Formula; Space group; Functional; Result
C₂H₁₀O₃S; P2₁/c; r2SCAN+rVV10 shifted to the HSE06 gap; "refractive index at 589 nm (at 46° from c) 1.54; refractive index at 589 nm (at 30° from a) 1.58; refractive index at 589 nm (along b) 1.59"
Ca₃Pd₄Ge₂; C2/m; DFT (r2SCAN); "permittivity at 633 nm (ε1) -6.6; permittivity at 633 nm (ε2) 9.4"